Calculated properties

Task: estimate the r²SCAN result for orthorhombic VCoNiRh [Pmmm].
Answer: main component Vzz of the EFG tensor at Rh -5.14 ×10²¹ V/m² and (Vxx − Vyy)/Vzz at the Rh site 0.04

Task: estimate the r2SCAN+rVV10 result for rhombohedral CsTlGa₂Cl₈ [R3̄].
Answer: main component Vzz of the EFG tensor at Ga -0.46 ×10²¹ V/m², (Vxx − Vyy)/Vzz at the Ga site 0.00, Ga quadrupolar coupling constant CQ (absolute value) 1.92 MHz and highest Ga NQR frequency 0.960 MHz

Task: estimate the r²SCAN result for monoclinic LaSeS [P2₁/c].
Answer: main component Vzz of the EFG tensor at S -3.10 ×10²¹ V/m², (Vxx − Vyy)/Vzz at the S site 0.56, S quadrupolar coupling constant CQ (absolute value) 5.20 MHz and highest S NQR frequency 2.73 MHz

Task: estimate the r2SCAN+rVV10 result for monoclinic K₂PuZrTe₄ [P2/m].
Answer: main component Vzz of the EFG tensor at Zr -2.67 ×10²¹ V/m², (Vxx − Vyy)/Vzz at the Zr site 0.15, Zr quadrupolar coupling constant CQ (absolute value) 11.3 MHz and highest Zr NQR frequency 3.39 MHz

Task: estimate the r²SCAN result for ScTi2NiCu2Al3 [Amm2].
Answer: main component Vzz of the EFG tensor at Cu -2.61 ×10²¹ V/m², (Vxx − Vyy)/Vzz at the Cu site 0.50, Cu quadrupolar coupling constant CQ (absolute value) 13.9 MHz and highest Cu NQR frequency 7.23 MHz

Q: What does r²SCAN give for LaRhSi2 [Pnma]?
A: The main component Vzz of the EFG tensor at La is 1.79 ×10²¹ V/m², the (Vxx − Vyy)/Vzz at the La site is 0.26, the La quadrupolar coupling constant CQ (absolute value) is 8.93 MHz, the highest La NQR frequency is 1.90 MHz, the main component Vzz of the EFG tensor at Rh is -3.76 ×10²¹ V/m² and the (Vxx − Vyy)/Vzz at the Rh site is 0.69.

Q: What does r2SCAN+U give for cubic Cs₂AcPuO₆ [Fm3̄m]?
A: The main component Vzz of the EFG tensor at Cs is 0.00 ×10²¹ V/m², the main component Vzz of the EFG tensor at Ac is -0.035 ×10²¹ V/m², the (Vxx − Vyy)/Vzz at the Ac site is 0.00, the main component Vzz of the EFG tensor at Pu is 0.00 ×10²¹ V/m², the main component Vzz of the EFG tensor at O is 5.23 ×10²¹ V/m² and the (Vxx − Vyy)/Vzz at the O site is 0.00.

Q: What does r²SCAN give for tetragonal ordered Ba₀.₈Sr₀.₂F₂ [I4/m]?
A: The main component Vzz of the EFG tensor at Ba is 1.95 ×10²¹ V/m², the (Vxx − Vyy)/Vzz at the Ba site is 0.81, the Ba quadrupolar coupling constant CQ (absolute value) is 11.2 MHz, the highest Ba NQR frequency is 6.16 MHz, the main component Vzz of the EFG tensor at Sr is 0.075 ×10²¹ V/m² and the (Vxx − Vyy)/Vzz at the Sr site is 0.00.